{"formula": "Al2SeSi", "sg": "I-42d", "xc": "MS2", "CBM effective mass [mₑ]": 0.37}
{"formula": "PbPtZr", "sg": "F-43m", "xc": "PBEsol", "CBM effective mass [mₑ]": 0.78}
{"formula": "CaBi2ZrO6", "sg": "R3", "xc": "r2SCAN", "CBM effective mass [mₑ]": 0.88}
{"formula": "ZnGa2SnN4", "sg": "I-42m", "xc": "r2SCAN", "CBM effective mass [mₑ]": 0.12}
{"formula": "Ga3InN6Sc2", "sg": "P-3m1", "xc": "GAM", "CBM effective mass [mₑ]": 0.36}
{"formula": "Br4Ca2F2KNa", "sg": "Amm2", "xc": "PBEsol", "CBM effective mass [mₑ]": 0.38}
{"formula": "CsTaF6 (cesium hexafluorotantalate)", "sg": "Fm-3m", "xc": "TM", "remark": "doubtful", "CBM effective mass [mₑ]": 7.52}
{"formula": "Cd2Pb4Se5Te", "sg": "P-3m1", "xc": "BEEF-vdW", "CBM effective mass [mₑ]": 0.17}